amorphous In-Ga-Zn-O (In:Ga:Zn = 3:2:1), In atom (bonded to 5 O; to 6 O without the defect; 3.09 Å from the defect) at interstitial H (charge +1; as a hydroxyl; nearest metals Ga at 2.4 Å, In at 2.6 Å, In at 2.9 Å, In at 2.9 Å and In at 3.1 Å); HSE06 on r2SCAN geometries (remark: such values missed their lab check, which had only other elements; a learned potential made the glass; includes a lasting rearrangement of the glass; the sign means little, as η is near 1); ¹¹⁵In C_Q: -291 MHz
a-InGaZnO4 (cooling rate 270 K/ps), In atom (bonded to 6 O at 2.08 to 2.37 Å), quenched, defect-free, sample ID 6; r2SCAN (remark: such values missed their lab check, which had only other elements; a learned potential made the glass); ¹¹⁵In C_Q: 208 MHz; EFG asymmetry parameter η: 0.42
amorphous In-Ga-Zn oxide (In:Ga:Zn = 2:1:1), In atom (bonded to 6 O; to 5 O without the defect; 2.98 Å from the defect) at an O vacancy (charge +2; the missing O was bonded to 2 In and 2 Ga; nearest metals In at 2.2 Å, In at 2.5 Å, Ga at 2.5 Å, Ga at 2.6 Å and In at 3.0 Å); HSE06 on r2SCAN geometries (remark: such values missed their lab check, which had only other elements; a learned potential made the glass; includes a lasting rearrangement of the glass); ¹¹⁵In C_Q: 116 MHz
amorphous indium gallium oxide with an atomic In:Ga ratio of 1:1, In atom (bonded to 6 O at 2.11 to 2.24 Å), quenched, defect-free, sample ID 2; HSE06 on r2SCAN geometries (remark: such values missed their lab check, which had only other elements; a learned potential made the glass); ¹¹⁵In C_Q: -111 MHz